{"formula": "a-InGaZnO₄ at a low density of 5.24 g/cm³", "case": "Zn atom (bonded to 4 O; 3.14 Å from the defect) at an O vacancy holding one H (charge -1; as H on metal; the missing O was bonded to 2 In and 2 Zn; nearest metals In at 1.7 Å, Zn at 1.8 Å, In at 2.1 Å, Zn at 2.3 Å and Ga at 3.4 Å)", "xc": "r2SCAN", "remark": "such values missed their lab check; a learned potential made the glass; it may ionize in a larger cell; metals trap two of the electrons, and in HSE06 such forms are almost never as stable as charge +1", "⁶⁷Zn NMR quadrupolar coupling parameter C_Q [MHz]": -23.8, "quadrupole asymmetry parameter η": 0.26}